First-principles data

| formula | system | method | remark | Sb Bader charge (core-hole state, incl. hole charge) [e] | Bader electrons gained by the adsorbate upon core-hole creation (overestimates the charge transfer) |
|---|---|---|---|---|---|
| α-cristobalite SiO2(101) slab with single (Q3) silanols at a coverage of 4.9 nm⁻² | Sb atom (in C5H14OSbSiTe; bonded to O and Te, and to O of the surface) of the adsorbed product of the step O-Sb(OEt)2* + Te(SiMe3)2 → O-Sb(OEt)(Te(SiMe3))* + SiMe3(OEt) (earlier: Sb(OEt)3 binds at O-H and loses OEt as EtOH), surface coverage 0.61 nm⁻² | r²SCAN on r²SCAN+rVV10 geometries | the product may have lower forms; less sure, as electrons probably drifted into a level that the hole pulls down | 1.64 | 0.20 |